added Ru atom in a-TaN, largest interstitial voids as initial sites, relaxed, arithmetic mean over sites | RPBE on r²SCAN geometries (remark: the same calculation in r2SCAN missed its lab check; a learned potential made the glass; some hops end in hardly any well; an estimate, as the glass settled further at some sites; single hops understate the barrier to diffusion) | transition-state solution energy for the easiest hop, relative to bulk ruthenium 2.41 eV
clean Ge(001)-2×1, reaction GeH3SiH3(g) → GeH2SiH3* + H* (dissociative adsorption) at neighbouring atoms of two dimers in one row (bare Ge and bare Ge), 2.56 nm² cell | r²SCAN+rVV10 | ZPE contribution to the surface reaction barrier E_a, referenced to the adsorbed reactant -0.07 eV | zero-point correction to E_TS, with the separated reactants as the zero of energy -0.06 eV | ZPE contribution to the adsorption energy of the precursor state before reaction 0.01 eV | change in zero-point energy from the separated reactants to the product 0.01 eV
pristine β-Ga2O3(010), surface Ga atom (bonded to 3 O, and to O of the adsorbate; 0.2 Å below the adsorbate-free surface's top heavy atom) beside intact adsorbed MoO2Cl2, surface coverage 0.73 nm⁻² | PBEsol ΔSCF on r²SCAN+rVV10 geometries (remark: its lab check passed, but had no case like this; the surface is metastable, as it has a lower form; its calibration, in a metal, may not carry over; at best metastable, as a reacted form is lower) | Ga 2p3/2 BE (vs. E_vac of the adsorbate-free surface, one-point calibration to experiment) 1122.58 eV
vapor-phase conversion of Pt(CH3)2(CO) into PtH(CH3)2I(CO) via HI oxidative addition | ωB97X-D3(BJ) | Hirshfeld charge of Pt in the first reactant 0.26 e | length of the iodine–hydrogen bond that reacts in the second reactant 1.61 Å | Mayer bond order (MBO) of the reactive I–H bond in the second reactant 0.99 | Hirshfeld atomic charge q(I) in the second reactant -0.06 e
quartz (SiO2) in No. 154, Mg–Sn complex (Mg_{Si}–Sn_{Si}), charge -1, spin 1/2, about C1 symmetry, nucleus: Si with 4 O at 1.60 to 1.63 Å, 3.37 Å from the atom with the most spin | DFT-HSE06 (remark: HSE06, which gave the structure, may spread the hole too far) | Voronoi spin population of the atom 0.003 electrons | PAW-sphere s spin population of the atom -0.001 electrons | PAW-sphere p spin population of the atom -0.001 electrons | d-projected spin magnetization within the atom's PAW sphere 0.005 electrons
diamond cubic Si, As–Se complex (As_{Si}–Se_{Si}), minimum-energy configuration at every charge state | DFT-HSE06 | relaxation volume in charge state 0 7.4 Å^3 | biaxial strain coefficient of the formation energy, (001) plane, tensile strain positive, charge state q = 0 -57 meV/% | strain sensitivity of the defect formation energy under [110] uniaxial tensile stress, signed minimum over orientations (q = 0) -60 meV/% | maximum ∂E_form/∂ε over orientations, uniaxial tension along [110] with lateral relaxation, charge state 0 6 meV/%
the aqueous oxidation of the Si-H bond of SiH(GeH3)2-H (a cluster model of SiGe) by H2O2 with HF, 3 further explicit waters, etchant at 1 mol/L, its parts already together, multistep oxidation | ωB97M-V/C-PCM//B3LYP-D4 (remark: this method missed its lab check) | maximum Gibbs energy rise from the reactants or any minimum to a later transition state at 25 °C 145.6 kJ mol⁻¹ | log₁₀(k_TST/s⁻¹) per bond (25 °C, [preassociated etchant] = 1 M) -12.7
SiH2Cl2(ads) → SiHCl2(ads) + H(ads) on RhSi(011) (MnP structure, b < a < c), Si termination, Si precoverage 12.6 nm⁻², simulation cell of 1.58 nm² in the surface plane | harmonic transition-state theory on RPBE//rev-vdW-DF2 (remark: the search may have missed a lower arrangement of the layer) | log10 of the reverse rate constant in s⁻¹ at 300 °C, per site at unit coverages 0.9 | log₁₀ of the surface reaction probability per collision from the gas phase at 300 °C -11.5
CH3CNCH(CH2)CH2 adsorbate on NiAl(100), Al-terminated | rev-vdW-DF2 (remark: this method missed its lab check) | energy of formation from CH4(g), NH3(g) and H2(g) 3.03 eV
amorphous In-Ga-Zn oxide (In:Ga:Zn = 4:2:3), O atom (bonded to 1 In and 2 Zn; to 2 In and 2 Zn without the defect; 3.04 Å from the defect) at an O vacancy holding one H (charge -1; as H on metal; the missing O was bonded to 3 In and 1 Zn; nearest metals In at 2.0 Å, In at 2.0 Å, Zn at 2.3 Å, In at 2.7 Å and Zn at 3.2 Å) | DFT-r2SCAN (remark: not checked against measurements; a learned potential made the glass; it may ionize in a larger cell; metals trap two of the electrons, and in HSE06 such forms are almost never as stable as charge +1; without the cell's charged background, about 0.2 eV higher per unit of positive charge; with the core hole its sign may differ) | initial-state ΔBE(O 1s) vs. the O mean in the defect-free film -0.42 eV | O 1s binding energy shift in the initial-state approximation, relative to the same atom without the defect 0.12 eV
Si3H8* → SiH3SiH2* + SiH3* on Si-terminated TaSi2(10-12) with 7.9 CH3 nm⁻² preadsorbed, simulation cell of 1.53 nm² in the surface plane | harmonic transition-state theory on optB88-vdW//rev-vdW-DF2 (remark: the same calculation in rev-vdW-DF2 missed its lab check on clean surfaces' barriers; the surface itself rearranges; the layer rearranges into a higher form than its reference, and a lower one may exist; an adsorbed state may be short-lived; the layer has a lower arrangement that the search missed; counts from the reactant's rearranged layer; the top may be too high, as its layer is in a higher form than the reactant's; further bonds break past the saddle) | log10 of the reverse rate constant in s⁻¹ at 300 °C, per site at unit coverages -3.0
amorphous 5:1:3 indium-gallium-zinc oxide, Zn atom (bonded to 4 O; 3.46 Å from the defect) at interstitial H (charge -1; as a hydroxyl; nearest metals Zn at 2.6 Å, Zn at 2.6 Å, In at 2.6 Å, In at 2.6 Å and Ga at 2.7 Å) | DFT-r2SCAN (remark: such values missed their lab check; a learned potential made the glass; metals trap two of the electrons, and in HSE06 such forms are almost never as stable as charge +1; includes a lasting rearrangement of the glass) | ⁶⁷Zn quadrupole coupling constant (C_Q) -12.2 MHz | EFG asymmetry parameter η 0.82
regular O atom near the interface of amorphous Al2O3 on SnO(001), 3.8 Å into the amorphous Al2O3 from interface 2, total charge +1, reaction: O-H → H on another O, sought towards the channel's middle | HISS + transition-state theory with a kT/h prefactor (remark: one path at one site in one model; an end point may not be fully relaxed; not checked against measurements) | order of magnitude, log10(k/s⁻¹), of the forward rate with zero-point vibrational energy correction at 125 °C 1.6 | order of magnitude, log10(k/s⁻¹), of the forward rate with zero-point vibrational energy correction at 400 °C 6.4
polar o-HfO2 co-doped on the cation sublattice with Sc (6.25%) and V (6.25%), zero stress, single Hf28Sc2V2O64 SQS cell, homogeneous polarization switching with polar and spacer layers interchanged | DFT-r2SCAN (remark: not checked against measurements; another path to the same state is lower) | energy barrier for polarization reversal 26.0 meV per formula unit
clean Mo(110) surface, band of the symmetric C-H stretch of CH3 bonded to Si (one mode per cell) at the reacting site after the step SiMe3(NMe2) → SiMe3* + NMe2*, lateral cell size 1.1 nm² | r²SCAN+rVV10 (remark: the product may have lower forms) | ⟨d⟩ of the stretching bonds 1.096 Å | longitudinal Cartesian force constant between the bonded atoms 29.7 eV/Å²
clean Al(111) surface, surface Al atom (bonded to 6 Al, and to Cl of the adsorbate; 0.3 Å above the adsorbate-free surface's top heavy atom) beside the adsorbed product of the step BCl3 → BCl2* + Cl*, surface coverage 0.91 nm⁻² | r²SCAN on r²SCAN+rVV10 geometries (remark: the product may have lower forms) | net Bader charge of the aluminum atom in the ground state 0.83 e | QTAIM charge of Al in the presence of the core hole, including the hole's charge -0.43 e
inward diffusion of C at the Sc-terminated ScSi(010) surface, axes c < a < b, 1.7 C atoms/nm², from its most stable site on the surface to that up to 2.15 Å deep | r²SCAN+rVV10 + harmonic transition-state theory on rescaled rev-vdW-DF2 geometries and vibrations (remark: not checked against measurements; run without spin, though it may be magnetic) | decimal logarithm of the rate constant k in reciprocal seconds at 200 °C 4.6 | decimal logarithm of the rate constant k in reciprocal seconds at 300 °C 6.1 | decimal logarithm of the rate constant k in reciprocal seconds at 400 °C 7.1
wurtzite AlN in P63mc, S on N's site next to Ti on Al's site, charge +1, spin 1/2, about Cs symmetry, nucleus: Ti with 4 N at 1.91 to 2.38 Å and 1 S at 2.36 Å, part of the defect and with the most spin | r²SCAN on HSE06 geometries (remark: transition-metal guests' couplings missed their lab check; the orbital term is left out, and may be large; in a test radical the isotropic part was over 25% off the all-electron value) | dipolar hyperfine constant T for ⁴⁷Ti (A∥ = a_iso + 2T) 13.1 MHz
bare Re(0001) surface, ordered monolayer of the carboxylic acid C9H18O2 (R-COOH → RCOO* + ½ H2, R = octyl) | optB88-vdW on rev-vdW-DF2 geometries (remark: not checked against measurements; a small difference, which magnifies errors) | differential reaction energy per molecule from 3.81 to 4.36 molecules/nm² (negative = favorable) -2.6 eV | differential reaction energy per molecule from 4.36 to 5.08 molecules/nm² (negative = favorable) -2.3 eV
RuAl in Pm-3m, F-O pair (F off-centre on a vacant Ru site and interstitial O), CsCl type structure, 108-site supercell, 4.54 Å apart, sharing no host neighbours, F beside 2 Al, O beside 2 Al and 4 Ru | DFT-r2SCAN | nearest O–Al separation 1.82 Å
polar o-ZrO2 co-doped on the cation sublattice with Y (6.25%) and V (6.25%), fully relaxed Zr28Y2V2O64 supercell, one special quasi-random structure | DFT (LDA) (remark: linear only in small fields) | mean static dielectric constant at fixed strain 32.7 | static dielectric constant along the long a axis at fixed strain 31.3 | static dielectric constant along b at fixed strain 30.0 | static dielectric constant along the polar c axis at fixed strain 36.8
SiH2Cl2* → SiHCl2* + H* on the Ni-terminated (100) surface of δ-Ni2Si (b < a < c setting) with 2.9 PF3/nm² preadsorbed, simulation cell of 1.05 nm² in the surface plane | optB88-vdW//rev-vdW-DF2 (remark: the same calculation in rev-vdW-DF2 missed its lab check on clean surfaces' barriers; the layer rearranges into a higher form than its reference, and a lower one may exist; it may split as it lands) | activation energy (E_a) relative to the adsorbed reactant state 0.05 eV
gold (100) surface, bare before adsorption, with 5.9 × 10¹⁴ F atoms/cm² adsorbed, removal of one surface atom as Au(g), lateral cell area of 1.34 nm² | r²SCAN+rVV10 (remark: not checked against measurements; an upper bound) | ΔE_removal at the most favorable site found, with any ligands drawn from the surface 4.10 eV
near-interface V_N–H defect in the Al2O3/GaN(0001) stack, 1.5 Å from the Al2O3/Ga-face GaN(0001) interface (interface 1), on the GaN side | HISS (remark: one site in one model; the defect moves or rebonds away from this site; includes a wider rearrangement of the stack; the passivant doesn't stay bonded at the defect; its depth differs with its charge; not checked against measurements) | dissociation energy for release of a free H atom, defect charge q = +3 in both initial and final states 0.60 eV | dissociation energy for release of a free H atom, defect charge q = +2 in both initial and final states 2.99 eV | E_b vs. free H atom (E_F = E_V of GaN, positive when bound) 3.80 eV | H removal energy referenced to the free atom at E_F = (E_c + E_v)/2 of GaN (positive if bound) 1.84 eV
fluorinated m-HfO2(-111) at a coverage of 18.3 F atoms nm⁻², surface F atom (bonded to Hf; 0.5 Å below the adsorbate-free surface's top heavy atom) beside intact adsorbed MeSH, surface coverage 0.76 nm⁻² | r²SCAN ΔSCF on r²SCAN+rVV10 geometries (remark: its lab check passed, but had no case like this; the surface is metastable, as it has a lower form; a bond of the surface opens) | F 1s BE (vs. E_vac of the adsorbate-free surface, one-point calibration to experiment) 691.16 eV
unsupported 6-cation-layer HfO2 (101) slab cleaved from the tetragonal P42/nmc phase, 3.6 × 3.6 × 5.2 Å indexing cell, bare, 1 Hf replaced by Ti per 45 Å² cell, dopants in the second cation layer | r²SCAN+rVV10 (remark: not checked against measurements; the doped film is only metastable) | mean bond-vector displacement upon doping in cation plane 1 from the face nearest the dopants 0.24 Å | mean bond-vector displacement upon doping in cation plane 2 from the face nearest the dopants 0.17 Å | mean bond-vector displacement upon doping in cation plane 3 from the face nearest the dopants 0.08 Å | mean bond-vector displacement upon doping in cation plane 4 from the face nearest the dopants 0.02 Å | mean bond-vector displacement upon doping in cation plane 5 from the face nearest the dopants 0.01 Å | mean bond-vector displacement upon doping in cation plane 6 from the face nearest the dopants 0.00 Å
gas-phase dissociation WO(NMe2)2⁺ → WO(NMe2) + NMe2⁺ (rearranged) | ωB97M-V//ωB97X-D3(BJ) (remark: not checked against measurements) | dissociation energy D_0 3.51 eV
4H-SiC, Cl–H complex (Cl_{C}–H_{i}), quasi-cubic C site, spin moment 0 μB in charge state +2 and 1 μB in charge state +1 | DFT-HSE06 (remark: from an extrapolated curve; such barriers missed their lab check, and real ones can be far lower) | classical hole trapping barrier from configuration-coordinate potential energy curves, defect charge +1 before capture 1.29 eV
step HfCl4* + SiCl3* → HfCl3* + SiCl4* on the Si-terminated (210) facet of HfSi (axes b < c < a) | rev-vdW-DF2 (remark: this method puts whole depositions too far uphill) | ΔE_rxn (species adsorbed separately) 2.32 eV
amorphous In-Ga-Zn oxide (In:Ga:Zn = 1:3:6), Ga atom (bonded to 4 O at 1.79 to 1.89 Å), defect-free, quenched sample 6 | DFT-r2SCAN (remark: such values missed their lab check; a learned potential made the glass) | ⁷¹Ga quadrupole coupling C_Q (eQV_zz/h) 16.4 MHz | EFG asymmetry parameter η 0.77
ordered Hf0.5Zr0.5O2 in No. 7, Fe substitutional on Hf, polar orthorhombic phase, Hf and Zr in alternate (001) planes, charge +1, spin 5/2, about C1 symmetry, nucleus: Zr with 7 O at 2.03 to 2.25 Å, 3.31 Å from the atom with the most spin | PBEsol on HSE06 geometries (remark: hardly checked against measurements for such a metal; a lower, rearranged state exists; not a gapped ground state in this method; the isotropic part is numerically unsure by about 3 MHz; the isotropic part lacks core polarization) | ⁹¹Zr Fermi contact term A_iso -2.69 MHz
reaction SiH* → H* + Si* on Si-terminated Mo3Si(110) precovered with 4.4 Cl per nm², simulation cell of 1.35 nm² in the surface plane | optB88-vdW//rev-vdW-DF2 (remark: the same calculation in rev-vdW-DF2 missed its lab check on clean surfaces' barriers) | activation energy (E_a) relative to the adsorbed reactant state 0.47 eV | reverse activation energy relative to the separately adsorbed products 0.21 eV